Sr2CuAuAs2 (space group P-6m2, no. 187)
functional: r2SCAN
E_f: -0.98 eV per atom

MnRu3 (space group P63/mmc, no. 194)
functional: r2SCAN
remark: metallic, and in good metals electrons carry most of the heat
B/G ratio: 1.77
longitudinal sound velocity: 6.11 km s⁻¹
v_t: 3.47 km s⁻¹
average elastic wave velocity v_m: 3.85 km s⁻¹
Debye temperature: 482 K
κ_ph,min: 1.3 W m⁻¹ K⁻¹

Ti3TlN (space group Pm-3m)
functional: r2SCAN
Fermi-level density of states g(E_F) in the presence of SOC: 0.45 per eV per atom

anti-ThCr2Si2-type Er2BiO2
functional: r2SCAN
V/N: 19.5 Å3/atom

HfTi4Ru5 (space group P4/mmm)
functional: r2SCAN
average net Bader charge per Hf atom: 1.53 e
average net Bader charge per Ti atom: 1.45 e
average net Bader charge per Ru atom: -1.47 e

C13H13FN2O3 (space group P-1, no. 2)
functional: HSE06
computed energy gap: 3.28 eV

LaGe (lanthanum monogermanide) (space group Cmcm, no. 63)
functional: r2SCAN
CIELAB lightness L*: 72
a* value: 3
colour coordinate b*: 0.00
chroma C*: 3

AgInSiSe4 (space group I-4, no. 82)
functional: r²SCAN+rVV10
E(VB) − E(VB−1): 0.14 eV

CaAcPH2 (space group Cmcm, no. 63)
functional: r2SCAN
Bader volume averaged over Ca sites: 13.4 Å3
Bader volume averaged over Ac sites: 25.1 Å3
Bader volume averaged over P sites: 35.4 Å3
Bader volume averaged over H sites: 10.3 Å3

Ba3Mn2NbO9 (space group C2/m, no. 12)
functional: r²SCAN+U
conduction-band density-of-states effective mass: 2.8 mₑ
electron effective density of states (Nc) at 300 K: 1.2e+20 cm⁻³
energy of the next same-spin conduction band above the lowest conduction band: 0.10 eV
effective mass of a hole (m*_h): 0.49 mₑ
hole density-of-states effective mass: 1.6 mₑ
N_v at 300 K: 5.3e+19 cm⁻³

Ag2Zr(BO3)2 (space group C2/m, no. 12)
functional: r2SCAN
main component V_zz of the EFG tensor at B: 2.70 ×10²¹ V/m²
EFG asymmetry (B): 0.08
absolute value of eQV_zz/h at the boron nucleus: 2.65 MHz
highest zero-field quadrupole resonance frequency of the B nuclei: 1.33 MHz

TiC2N6H12F6 (space group C2/m)
functional: r²SCAN+rVV10
N–H nearest-neighbor distance: 1.01 angstrom
C–N nearest-neighbor distance: 1.33 angstrom
H–F nearest-neighbor distance: 1.84 angstrom
Ti–F nearest-neighbor distance: 1.87 angstrom

Mg2PtAg (space group Pmmm, no. 47)
functional: r2SCAN
electronic DOS at the Fermi energy: 0.30 per eV per atom

Cs6HCl2F3 (space group C2/m, no. 12)
functional: r²SCAN+rVV10
E_f: -2.25 eV per atom

MgTi3N (space group Cmcm, no. 63)
functional: r2SCAN
Ti–N nearest-neighbor distance: 2.04 angstrom
Mg–Ti nearest-neighbor distance: 2.80 angstrom

Sb2Se (space group P1, no. 1)
functional: r²SCAN+rVV10
hole mass 8° off [1−10]: 0.11 mₑ
hole effective mass at 7° from the c* axis: 0.78 mₑ
valence-band hole effective mass at an angle of 17° to a: 1.3 mₑ

CsLi2SeBr (space group I4mm, no. 107)
functional: r²SCAN+rVV10
hole effective mass in the ab plane: 2.3 mₑ
hole effective mass along [001]: 25 mₑ

LaNi3PtB (space group P6/mmm)
functional: r2SCAN
Fermi-level density of states g(E_F) in the presence of SOC: 0.41 per eV per atom
cohesive energy including spin-orbit coupling: 5.37 eV per atom

Pd2CuAgAu4 (space group P4/mmm, no. 123)
functional: r2SCAN
electronic DOS at the Fermi energy: 0.31 per eV per atom

CdMnBr4 (space group R-3m, no. 166)
functional: HSE06
max. abs. magnetic moment per Mn atom (within atomic spheres): 4.58 Bohr magnetons

La5AcN6 (space group C2/m, no. 12)
functional: r²SCAN shifted to the HSE06 gap
principal refractive index at 589 nm (axis close to the bc-plane normal): 2.63
RI at 589 nm (along b): 2.64
principal index of refraction at λ = 589 nm with vibration direction 3° from c: 2.65

Dy2Ni2Sn (space group P4/mbm, no. 127)
functional: r2SCAN
electronic DOS at the Fermi energy: 0.55 per eV per atom

Sr2Pd2GaAl (space group Ibam, no. 72)
functional: r2SCAN
σ_abs/V for a small spherical nanoparticle in water at λ = 400–700 nm: 33 μm²/μm³
σ_abs/V for a small spherical nanoparticle in water at λ = 700–1350 nm: 4.0 μm²/μm³

Mg4IrPtAl2 (space group P-6m2, no. 187)
functional: r2SCAN
Ir–Al nearest-neighbor distance: 2.50 angstrom
Pt–Al nearest-neighbor distance: 2.50 angstrom
Mg–Ir nearest-neighbor distance: 2.84 angstrom
d_NN(Mg–Mg): 2.86 angstrom